First-principles data

| Compound | Symmetry | Functional | Result |
|---|---|---|---|
| C6H16In2N2Se5 | C2/c | r2SCAN+rVV10 | mean Bader atomic volume of nitrogen 12.2 Å3; mean Bader atomic volume of hydrogen 5.6 Å3; mean Bader atomic volume of indium 20.7 Å3; mean Bader atomic volume of carbon 7.8 Å3; mean Bader atomic volume of selenium 38.7 Å3 |
| PdPt3In4 | R3 | r2SCAN meta-GGA | mean Bader atomic volume of palladium 18.1 Å3; mean Bader atomic volume of platinum 21.1 Å3; mean Bader atomic volume of indium 15.5 Å3 |
| TaNbRuRh | I-4m2 | r2SCAN meta-GGA | mean Bader atomic volume of tantalum 13.9 Å3; mean Bader atomic volume of niobium 13.3 Å3; mean Bader atomic volume of ruthenium 18.0 Å3; mean Bader atomic volume of rhodium 17.7 Å3 |
| Co2PdSe4 | Fd-3m | r2SCAN meta-GGA | mean Bader atomic volume of cobalt 10.4 Å3; mean Bader atomic volume of palladium 20.9 Å3; mean Bader atomic volume of selenium 21.4 Å3 |
| La2Pd4Pt2P | I4/mmm | r2SCAN meta-GGA | mean Bader atomic volume of lanthanum 19.3 Å3; mean Bader atomic volume of palladium 18.5 Å3; mean Bader atomic volume of platinum 21.7 Å3; mean Bader atomic volume of phosphorus 13.2 Å3 |
| Li2UPd5 | I4/mmm | r2SCAN meta-GGA | mean Bader atomic volume of lithium 3.0 Å3; mean Bader atomic volume of uranium 17.9 Å3; mean Bader atomic volume of palladium 19.7 Å3 |
| La3AuIn3 | C2/m | r2SCAN meta-GGA | mean Bader atomic volume of lanthanum 26.4 Å3; mean Bader atomic volume of gold 30.5 Å3; mean Bader atomic volume of indium 33.3 Å3 |
| ZrGeTe4 | Cmc2_1 | r2SCAN+rVV10 | mean Bader atomic volume of zirconium 14.8 Å3; mean Bader atomic volume of germanium 19.9 Å3; mean Bader atomic volume of tellurium 36.2 Å3 |
| La2LuRhO6 | P2_1/c | r2SCAN meta-GGA | mean Bader atomic volume of lanthanum 18.1 Å3; mean Bader atomic volume of lutetium 11.1 Å3; mean Bader atomic volume of rhodium 11.8 Å3; mean Bader atomic volume of oxygen 12.6 Å3 |
| Zr3NiPtAuZn3 | P-6 | r2SCAN meta-GGA | mean Bader atomic volume of zirconium 14.2 Å3; mean Bader atomic volume of nickel 18.1 Å3; mean Bader atomic volume of platinum 24.7 Å3; mean Bader atomic volume of gold 22.8 Å3; mean Bader atomic volume of zinc 14.9 Å3 |
| CaPd4As2 | P4_2/mnm | r2SCAN meta-GGA | mean Bader atomic volume of calcium 13.5 Å3; mean Bader atomic volume of palladium 17.6 Å3; mean Bader atomic volume of arsenic 18.6 Å3 |
| Li2HgZnF8 | C2/m | r2SCAN meta-GGA | mean Bader atomic volume of lithium 3.1 Å3; mean Bader atomic volume of mercury 15.3 Å3; mean Bader atomic volume of zinc 8.0 Å3; mean Bader atomic volume of fluorine 13.8 Å3 |
| Sc4Ag | I4/mmm | r2SCAN meta-GGA | mean Bader atomic volume of scandium 19.9 Å3; mean Bader atomic volume of silver 29.7 Å3 |
| Sr6AsP2N | P2_1/c | r2SCAN+rVV10 | mean Bader atomic volume of strontium 21.9 Å3; mean Bader atomic volume of arsenic 44.8 Å3; mean Bader atomic volume of phosphorus 47.4 Å3; mean Bader atomic volume of nitrogen 24.0 Å3 |
| C12H14CaN4O8 | C2/c | r2SCAN+rVV10 | mean Bader atomic volume of calcium 11.6 Å3; mean Bader atomic volume of carbon 9.8 Å3; mean Bader atomic volume of oxygen 15.6 Å3; mean Bader atomic volume of nitrogen 10.5 Å3; mean Bader atomic volume of hydrogen 5.7 Å3 |
| Ti3Rh2Au3 | P-62m | r2SCAN meta-GGA | mean Bader atomic volume of titanium 9.7 Å3; mean Bader atomic volume of rhodium 18.5 Å3; mean Bader atomic volume of gold 20.9 Å3 |
| Sc3Au4Zn2 | C2/m | r2SCAN meta-GGA | mean Bader atomic volume of scandium 10.9 Å3; mean Bader atomic volume of gold 25.1 Å3; mean Bader atomic volume of zinc 15.4 Å3 |
| Pb2InGaS5 | Cmc2_1 | r2SCAN meta-GGA | mean Bader atomic volume of lead 24.4 Å3; mean Bader atomic volume of indium 15.2 Å3; mean Bader atomic volume of gallium 12.3 Å3; mean Bader atomic volume of sulfur 27.1 Å3 |
| Ca3In2Si4 | C2/m | r2SCAN meta-GGA | mean Bader atomic volume of calcium 14.9 Å3; mean Bader atomic volume of indium 24.2 Å3; mean Bader atomic volume of silicon 29.3 Å3 |
| MgSc2S3 | P-3m1 | r2SCAN meta-GGA | mean Bader atomic volume of magnesium 5.6 Å3; mean Bader atomic volume of scandium 10.8 Å3; mean Bader atomic volume of sulfur 26.4 Å3 |
| C12H10O12Pb3 | C2/c | r2SCAN+rVV10 | mean Bader atomic volume of lead 23.5 Å3; mean Bader atomic volume of hydrogen 5.6 Å3; mean Bader atomic volume of carbon 6.1 Å3; mean Bader atomic volume of oxygen 15.0 Å3 |
| CoSbTe | P2/m | r2SCAN meta-GGA | mean Bader atomic volume of cobalt 13.0 Å3; mean Bader atomic volume of antimony 24.3 Å3; mean Bader atomic volume of tellurium 25.6 Å3 |
| Ti3Ni2Ga3 | P-62m | r2SCAN meta-GGA | mean Bader atomic volume of titanium 10.2 Å3; mean Bader atomic volume of nickel 15.7 Å3; mean Bader atomic volume of gallium 17.7 Å3 |
| CsMgCl3 | P6_3/mmc | r2SCAN+rVV10 | mean Bader atomic volume of cesium 36.8 Å3; mean Bader atomic volume of magnesium 5.3 Å3; mean Bader atomic volume of chlorine 31.6 Å3 |